Calculated properties

Formula & Space group & System & Theory & Remark & Result \\
\hline
orthorhombic BaCu2O3 & No. 65 & +0.5% (001) biaxial strain & DFT-r2SCAN & - & atomic volume 15.0 A^3/atom \\
triclinic NiPtAg12 & No. 2 & - & N12 & - & calculated band gap 0.00 eV \\
rhombohedral Cs4Ag4Tl4BiSb3 & No. 160 & - & PET-OMat-S (machine-learned potential) & - & frequency of the lowest Γ-point optical mode (negative values denote imaginary frequencies) 25.64 cm-1 \\
tetragonal PbLaN & No. 129 & - & DFT-HSE06 & - & calculated band gap 0.00 eV \\
hexagonal Ti2MoCu6 & No. 191 & 4.5 GPa & SevenNet-0 (machine-learned potential) & - & atomic volume 13.0 A^3/atom \\
monoclinic FeTi2Si2 & No. 12 & -2% (001) biaxial strain & DFT-PBEsol & - & N(E) within ~0.2 eV of EF 0.528 states/eV per atom; E_strained − E_unstrained 14.15 meV/atom; average in-plane stress (tensile positive) -7.929 GPa \\
cubic ZrMn4In & No. 216 & up-up-down-down spin configuration & DFT (LDA) & doubtful & calculated band gap 0.00 eV \\
NiAs-type niobium monosulfide & - & NiAs-type before relaxation & DFT-r2SCAN & - & bulk modulus B 188 GPa \\